Computed values

| Formula | Space group | Case | Theory | Remark | Result |
|---|---|---|---|---|---|
| monoclinic zirconia | - | Sc_Zr defect, net spin 2 μB at charge +1 and 1 μB at charge 0, in a metastable form at charge 0 | HSE06 | the same atoms are lower as another defect; such energies were too low in their lab check | vertical emission energy for radiative electron capture at charge state +1 3.70 eV |
| cubic scandium oxide | - | Mg_Sc defect, on the Sc site with 6 O neighbours at a mean 2.12 Å, net spin 2 μB at charge +1 and 1 μB at charge 0 | DD-r2SCAN | the same atoms are lower as another defect; such values missed their lab check | vertical emission energy for radiative electron capture at charge state +1 4.16 eV; vertical photoionization energy for hole emission from charge state +1 2.55 eV |
| monoclinic HfO2 | P21/c | vacancy of Hf next to interstitial H, net spin 0 μB at charge +1 and 1 μB at charge 0, in a metastable form at charge 0 | DD-r2SCAN | a lower electronic state was found; such values missed their lab check | vertical emission energy for radiative electron capture at charge state +1 0.41 eV |
| 4H-silicon carbide | - | B_C-Mg_Si, on the quasi-cubic site of C and the quasi-cubic site of Si, net spin 2 μB at charge +1 and 1 μB at charge 0, in a metastable form at charge 0 | r2SCAN | one charge is never the lowest (negative U); such energies were too low in their lab check | vertical emission energy for radiative electron capture at charge state +1 0.30 eV; vertical optical transition energy for electron ionization at q = 0 0.97 eV; vertical emission energy for radiative capture of a hole by the defect in charge state 0 1.63 eV; vertical photoionization energy for hole emission from charge state +1 2.31 eV |